Q: What does HISS give for interstitial oxygen in amorphous gallium zinc oxide (Ga:Zn = 2:1) (at a site where it rests at charge 0 as a peroxide ion, with O bonded to Ga at 1.95 Å, Zn at 2.03 Å, Ga at 2.03 Å, and O bonded to Ga at 1.99 Å, Zn at 2.22 Å, Fermi level at the conduction band minimum, against ½O2) (remark: a learned potential made the glass; not checked against measurements, and a related check on crystals missed; one site in one model; includes a lasting rearrangement of the glass)?
A: The formation energy (charge -2) is -3.14 eV.

Task: estimate the r2SCAN+rVV10//rev-vdW-DF2 result for CH<sub>3</sub>CCH<sub>2</sub> on the Ni/Si-terminated NiSi(010) surface (b < a < c setting) (remark: the same calculation in rev-vdW-DF2 missed its lab check).
Answer: formation energy (against CH4(g) and H2(g)) 1.95 eV

Task: estimate the rev-vdW-DF2 result for CHOH adsorbed on Al/Cu-terminated η2-CuAl (001) (b < c < a axis convention) (remark: this method missed its lab check).
Answer: formation energy (against CH4(g), H2O(g) and H2(g)) 1.39 eV

Task: estimate the RPBE//rev-vdW-DF2 result for hydrogen atom adsorbed on Co/Si-terminated CoSi (100) with a prior H coverage of 15.4 per nm² (lateral cell area: 1.17 nm²) (remark: the same calculation in rev-vdW-DF2 missed its lab check on clean surfaces).
Answer: formation energy (against H2(g)) 0.20 eV and change in adsorption energy from the clean surface (positive if weaker) 0.31 eV

Q: What does HSE06 give for an O vacancy near the interface of a nitrided SiO<sub>2</sub> film on Si(001) (4.0 Å from interface 1 on the amorphous SiO<sub>2</sub> side, bonded to 2 Si atoms, E<sub>F</sub> at the valence-band top of Si, relative to molecular O<sub>2</sub>) (remark: one site in one model; not checked against measurements)?
A: The formation energy (charge +2) is 7.01 eV, the formation energy (charge +1) is 7.21 eV and the formation energy (charge 0) is 5.52 eV.

Q: What does HSE06 give for Si_Hf defect near the interface between amorphous HfO<sub>2</sub> and the amorphous In<sub>3</sub>GaZn<sub>2</sub>O<sub>8</sub> beneath it (6.2 Å into the amorphous HfO2 from interface 1, at a site bonded to 6 O, Fermi level at the VBM of amorphous In3GaZn2O8, against Si and hcp Hf) (remark: one site in one model; a hybrid's energy for a metal is a doubtful reference; not checked against measurements)?
A: The formation energy (charge 0) is 2.95 eV.

Task: estimate the r²SCAN result for a Ge monovacancy near the interface between SiO<sub>2</sub> and Ge(001) (distance to interface 1: 7.7 Å, within Ge, site coordination: 4 Ge, Fermi level: Ge VBM, reference phase: Ge) (remark: one site in one model; not converged with the cell's size; not checked against measurements).
Answer: formation energy (charge +1) 3.46 eV, formation energy (charge 0) 3.00 eV, formation energy (charge -1) 2.83 eV, formation energy (charge -2) 2.80 eV and formation energy (charge -3) 3.32 eV

Task: estimate the HISS result for substitutional F on the O site in amorphous Ga-Zn-O (Ga:Zn = 5:1) (on a threefold O site with Ga neighbors at 1.84, 1.88 and 1.90 Å in the pristine host, Fermi energy at the conduction band edge, with respect to ½F<sub>2</sub> and ½O<sub>2</sub>) (remark: a learned potential made the glass; not checked against measurements; one site in one model; includes a lasting rearrangement of the glass).
Answer: formation energy (charge -1) 0.04 eV

Q: What does optB88-vdW//rev-vdW-DF2 give for hydrogen atom adsorbed on Al/Sc-terminated Al<sub>3</sub>Sc (111) with a prior H coverage of 10.3 per nm² (lateral cell area: 2.03 nm²) (remark: the same calculation in rev-vdW-DF2 missed its lab check on clean surfaces)?
A: The formation energy (against H2(g)) is -0.11 eV.

Q: What does HSE06 give for gallium vacancy in the vicinity of the interface between a pseudomorphic In<sub>0.5</sub>Ga<sub>0.5</sub>As layer and InP(001) (2.3 Å into the In0.5Ga0.5As from interface 1, at a site bonded to 4 As, Fermi level at the VBM of In0.5Ga0.5As, against α-Ga) (remark: one site in one model; the defect moves or rebonds away from this site; not converged with the cell's size; a hybrid's energy for a metal is a doubtful reference; not checked against measurements)?
A: The formation energy (charge +1) is 2.69 eV, the formation energy (charge 0) is 3.36 eV and the formation energy (charge -1) is 4.09 eV.

Q: What does HSE06 (relaxed in HSE06) give for interstitial oxygen in amorphous indium gallium oxide (In:Ga = 1:2) (relative to (1/2)O<sub>2</sub> with E<sub>F</sub> at the CB minimum, site whose relaxed q = 0 state is a peroxy group, bonds in Å: first O to Ga 1.95 and In 2.18, second O to In 2.14 and 2.15) (remark: a learned potential made the glass; not checked against measurements, and a related check on crystals missed; one site in one model; includes a lasting rearrangement of the glass)?
A: The formation energy (charge -2) is -1.51 eV.

Q: What does HISS give for near-interface O vacancy in HfO<sub>2</sub>/GaN(0001) (3.7 Å into amorphous HfO<sub>2</sub> from interface 1 (Ga face, (0001), of GaN), site bonded to 3 Hf, E<sub>F</sub> at the GaN VBM, relative to O<sub>2</sub> molecules) (remark: one site in one model; includes a wider rearrangement of the stack; not converged with the cell's size; a lower structure may be missing; not checked against measurements)?
A: The formation energy (charge +2) is -2.16 eV.

Task: estimate the HSE06 result for interstitial O near the interface of orthorhombic Hf0.5Zr0.5O2(100) on amorphous SiO2 (1.2 Å into the amorphous SiO2 from interface 1, bonded to 1 O + 1 Si at charge +2, bonded to 1 Hf + 1 Si at charge -2, Fermi level at the VBM of orthorhombic Hf0.5Zr0.5O2, against O2 molecules) (remark: one site in one model; includes a wider rearrangement of the stack; the defect moves or rebonds away from this site; its depth differs with its charge; not checked against measurements).
Answer: formation energy (charge +1) -0.83 eV

Task: estimate the HSE06 result for Ga on As's site near the interface of Al2O3 on As-terminated GaAs(001) (3.4 Å into the GaAs from interface 2, the lower As-terminated (001) face of GaAs against Al2O3, at a site bonded to 4 Ga, Fermi level at the VBM of GaAs, against α-Ga and grey As) (remark: one site in one model; a hybrid's energy for a metal is a doubtful reference; not checked against measurements).
Answer: formation energy (charge -1) 2.54 eV and formation energy (charge -2) 3.36 eV

Q: What does r²SCAN give for a Si vacancy near the interface of Si3N4 on Si(001) (2.5 Å into the Si from interface 1, at a site bonded to 4 Si, Fermi level at the VBM of Si, against Si) (remark: one site in one model; includes a wider rearrangement of the stack; its rebonding leaves an atom further out short of a bond; not converged with the cell's size; not checked against measurements)?
A: The formation energy (charge 0) is 3.01 eV and the formation energy (charge -2) is 4.14 eV.

Q: What does r²SCAN give for gallium vacancy in the vicinity of the interface between a pseudomorphic Al<sub>0.5</sub>Ga<sub>0.5</sub>N layer and GaN(0001) (1.0 Å into the Al0.5Ga0.5N from interface 2, the N face, (000-1), of GaN against Al0.5Ga0.5N, at a site bonded to 4 N, Fermi level at the VBM of GaN, against α-Ga) (remark: one site in one model; a broken-symmetry spin state; not checked against measurements)?
A: The formation energy (charge +1) is 7.53 eV.